According to TM, tetragonal Ge2SeSn2Te3 in No. 139 (remark: doubtful: it includes the strain energy of another functional's geometry) has a formation energy from the elements of -0.17 eV/atom.
At the DFT (PBEsol) level, La2CuO4 in Cmce (-1% biaxial strain in the (001) plane) shows an electronic DOS in a window of about ±0.4 eV centered on the Fermi energy of 0.162 states/eV per atom, a strain energy per atom of 2.010 meV atom⁻¹ and a mean in-plane stress σ∥ (positive = tensile) of -2.196 GPa.